formula  space group  case  functional  remark  result
Cs2NaAsBr6  Fm-3m  neutral Cu interstitial, 30-atom cell, from the pure elements  HSE06  doubtful: it includes the strain energy of another functional's geometry  energy of formation 1.0 eV
IrCoNi4Al6  I4mm, No. 107  -  TM  -  average DOS within approximately ±0.4 eV of the Fermi level 0.492 states/eV per atom
NbCl2I2  Immm, No. 71  neutral point defect V_I (site 2 of 2), 40-site supercell  HLE17  -  net spin magnetic moment per cell 1 Bohr magnetons; max. atomic spin moment ms 0.312 Bohr magnetons
K3Ag3As2  R-3m, No. 166  -  PBEsol  -  enthalpy of formation -0.3 eV atom⁻¹
Zr5Al3(1 0 1) surface  I4/mcm, No. 140  12.0 Å slab  MS-PBEl  doubtful: it includes the strain energy of another functional's geometry  γ_surf 1.7 J/m2
VGeSb(1 0 0) surface  P4/nmm, No. 129  3.6 Å slab  LDA  -  vacuum work function 4.6 eV
ZrTiMoPd(1 1 0) surface  F-43m, No. 216  9.1 Å slab  PBEsol  -  γ_surf 2.2 J/m2
La2Cr4SiGe3C2  I4mm, No. 107  -  MACE-MPA-0 (machine-learned potential)  -  excess enthalpy over a mechanical mixture of P4/mmm LaCr2Si2C and P4/mmm LaCr2Ge2C 2.185 meV atom⁻¹
NbCoAs  Pnma  (010) surface, 5.6 Å film  vdW-DF2  -  vacuum work function 4.7 eV
V4ZnC2S  P-6m2, No. 187  neutral point defect Zn_C, 32-site supercell  PBEsol+DMFT  -  largest paramagnetic-state d-shell local moment at long times 0.274 Bohr magnetons; maximum short-time (τ = 0) d-shell moment 1.875 Bohr magnetons
Fe2CoPd8  C2/m, No. 12  -  MACE-MPA-0 (machine-learned potential)  -  volume per atom 15 A^3/atom
Sc6ZnTe2  P-62m, No. 189  -  PET-OMat-S (machine-learned potential)  -  bulk modulus B0 69 GPa
TaAu  -  (101) film, about 12 Å thick ({111} on the underlying cubic axes), with V for the outermost Ta  PBEsol  -  average DOS within approximately ±0.2 eV of the Fermi level 1.082 states/eV per atom; spin polarisation near the Fermi level 15.59 %; max. atomic spin moment ms 1.982 Bohr magnetons
YTi2Ru3(1 1 0) surface  P4/mmm, No. 123  4.4 Å slab  BLYP  -  vacuum work function 3.2 eV
Cu2MoSe4  -  atomically thin sheet  vdW-DF3-opt1  -  CBM depth below vacuum 4.4 eV
Fe3CoPtNi3  Fmmm, No. 69  -  PBEsol+DMFT  -  largest paramagnetic-state d-shell local moment at long times 2.343 Bohr magnetons; maximum short-time (τ = 0) d-shell moment 2.648 Bohr magnetons
TaNb4Mn5  P4/mmm  (101) surface, 8.9 Å film  r²SCAN+SOC  doubtful: it includes the strain energy of another functional's geometry  γ_surf 3.5 J/m2
HfTa2TiO8  Cm, No. 8  neutral point defect V_Ta (site 1 of 2), pure-element reservoirs, 36-atom supercell  r2SCAN  -  energy of formation 1.1 eV
TiMo2Al8  Cm, No. 8  point defect Cr_Mo (next to 12 Al), substitution level 1/10  r²SCAN+rVV10  doubtful: it includes the strain energy of another functional's geometry  ΔE_sub 1.2 eV
Cd2Hg3Te5  Cm  -  r2SCAN  -  cell length a 8.035 Å; cell length b 23.23 Å; unit-cell edge length c 4.654 Å
ScCo6Ge4Si2  P6/mmm, No. 191  -  r2SCAN  -  cell length a 4.957 Å; unit-cell edge length c 7.594 Å; ρ 7.658 g cm⁻³; nearest-neighbor distance averaged over all atoms 2.376 Å; smallest interatomic separation 2.333 Å
B20 CoSi  -  point defect Ag_Si, substitution level 1/16  r2SCAN  -  cell length a 4.425 Å; average bond length at the dopant site (13 nearest neighbors) 2.614 Å; relative change in volume per atom 2.911 %
Zr2TaNbTe8  P-3m1, No. 164  -  optB88-vdW  -  average DOS within approximately ±0.4 eV of the Fermi level 0.509 states/eV per atom
MnNi6Sb  P-6m2, No. 187  point defect Pt_Ni (site 2 of 2), substitution level 1/18  PET-OMat-S (machine-learned potential)  not the ground state  ΔE_sub -0.2 eV